formula; space group; system; theory; remark; result
NbAl3; I4/mmm; Si migration by the vacancy mechanism, on Al's site, paired with a vacancy of Al; PBEsol on r²SCAN geometries; "not checked against measurements; activation energies built on it missed their lab check"; "migration barrier (within the (001) plane) 1.06 eV; upper bound on the migration barrier (in all three dimensions) 1.30 eV; top of the highest hop in which the guest moves (above the lowest guest-vacancy pair) 1.05 eV"
otherwise H-covered Si(110); -; band of the scissor of SiH2 bonded to C and Ge (one mode per cell) at the reacting site after the step SiH3CH3(g) → SiH2CH3* + H* (at two bonded surface atoms (bare Ge and bare Ge)), 1.3 nm² cell; rev-vdW-DF2; "not checked against measurements; the product may have lower forms"; infrared intensity (per cell, field normal to the surface) 0.3 km/mol
aqueous Y-O scission with the HF/H3O⁺ pair as the etchant (YF2(H2O)-OY(OH)2(H2O) cluster for Y2O3); -; 3 further explicit waters, etchant at 1 mol/L, its parts already together, a path on which the metal first binds the new group; ωB97M-V/SMD//B3LYP-D4; "this method missed its lab check; includes the metal's uptake of water; the metal may hold too few waters; forms with a further bridge, which can be much lower, were left out"; "Gibbs energy of the reactant complex relative to the separated reactants (25 °C) -204.1 kJ/mol; Gibbs energy of the first transition state relative to the separated reactants (Y-F forms, 25 °C) -182.5 kJ/mol; Gibbs energy of the product complex relative to the separated reactants (25 °C) -209.4 kJ/mol"
cubic NbC (niobium(IV) carbide); Fm-3m; solute Rh atoms, rich limits set by the pure elements or spontaneous vacancies, ignoring other compounds; r2SCAN; "this method missed its lab check; this route is in doubt"; "equilibrium activation energy of diffusion by Nb vacancies, from its most stable site (Nb-rich) 7.15 eV; equilibrium activation energy of diffusion by C vacancies, from its most stable site (Nb-rich) 3.78 eV; equilibrium activation energy of diffusion by Nb vacancies, from its most stable site (C-rich) 7.09 eV; equilibrium activation energy of diffusion by C vacancies, from its most stable site (C-rich) 3.97 eV"
TaC; Fm-3m; free-standing 1.34 nm thick (100) film, 6 atomic layers, 300 K, current along [011]; r2SCAN; not checked against measurements; "ballistic conductance per width (Fermi level shifted by -0.2 eV) 16.1 G₀/nm; ballistic conductance per width (Fermi level shifted by -0.1 eV) 16.6 G₀/nm; ballistic conductance per width (Fermi level shifted by +0.1 eV) 17.3 G₀/nm; ballistic conductance per width (Fermi level shifted by +0.2 eV) 18.7 G₀/nm"
bare TiO2-terminated tetragonal SrTiO3(001) after adsorption of 14.9 HF per nm²; -; 1.21 nm² cell; r²SCAN+rVV10; "a rebuilt layer, which a real surface needn't reach; from a provisional projection"; "mean ICOHP of the intact back bonds to Sr, Ti before the modification (surface O bonded to 1 H of the added atoms) -2.64 eV; mean ICOHP of the intact back bonds to Sr, Ti after the modification (surface O bonded to 1 H of the added atoms) -1.60 eV"
vacancy-compensated Gd-doped ZrO2 (monoclinic, P21/c) with 12.5% Gd on cation sites and 3.12% vacancies on O sites; -; clamped to the polar phase's (111) plane at +2% biaxial strain, in its own lowest orientation, one quasi-random Zr28Gd4O62 cell; PBEsol; "not checked against measurements; the polar phase is strongly distorted; a more distorted form of the stress-free polar phase is lower"; energy relative to the polar Pca21 film -12.5 meV per formula unit
the gas-phase dissociative electron attachment e⁻ + TeMe(OtBu) → Te(OtBu) + CH3⁻; -; -; CCSD(T)//ωB97X-D3(BJ); not checked against measurements; thermochemical threshold energy at 0 K 2.17 eV
orthorhombic Pmc2₁ MgZnO2 with Ce at 1.3×10²¹ cm⁻³ on 6.25% of Mg sites; -; ordered alloy, periodic array of neutral dopants, at the undoped r2SCAN lattice, no spin-orbit coupling; LAK on r²SCAN geometries; not checked against measurements; "share of the conduction band edge on Ce 3.6 %; spin splitting of the conduction band edge (minority minus majority) 0.019 eV"
α-AlF3(01-12) at its fivefold site; -; ligand transfer F* + Sn(acac)2 → acac* + SnF(acac), which hands acac to a top Al atom (originally bonded to 5 F), 1.92 nm² cell; r²SCAN+rVV10; not checked against measurements; "energy of the most strongly bound state found (relative to the separated reactants) -4.31 eV; reaction energy (from the most strongly bound state found to the separated products) 2.82 eV"
cubic Al3Sc (scandium trialuminide); Pm-3m; K diffusion by exchange with a vacancy, on Al's site, paired with a vacancy of Al; optB86b-vdW on r²SCAN geometries; the same calculation in r2SCAN missed its lab check; activation energy of diffusion at a fixed vacancy concentration 0.77 eV
clean Pt(111); -; ordered monolayer of the amine C12H27N (R-NH2 → RNH2*, R = dodecyl), 3.75 molecules per nm², 1 per cell; r²SCAN+rVV10 on rev-vdW-DF2 geometries; "this kind of calculation missed its lab check; such changes were mostly too negative"; change in work function on coating -3.20 eV